Calculated properties

We ran r2SCAN meta-GGA on a (110)-oriented cubic Sc2IrAg surface in Fm-3m, no. 225 (4.6 Å film) and found that its DOS within ~0.2 eV of EF is 0.836 states/eV per atom.
When a (110)-oriented tetragonal MnFe2PdNi2 surface in P4/mmm, no. 123 (7.4 Å film) is calculated with DFT (PBEsol), the DOS within ~0.2 eV of EF is 0.929 states/eV per atom, the spin polarization P close to the Fermi level is -57.99 % and the maximum atom-resolved spin moment is 3.875 Bohr magnetons.
When a (10-10) slab of TaW6 (about 10 Å thick ({541} on the underlying cubic axes), with Nb for the outermost W) is calculated with HISS, the DOS within ~0.2 eV of EF is 0.509 states/eV per atom.
When tetragonal Ta5Mo4 in I4/mmm, no. 139 is calculated with r2SCAN-L, the DOS within ~0.2 eV of EF is 0.721 states/eV per atom.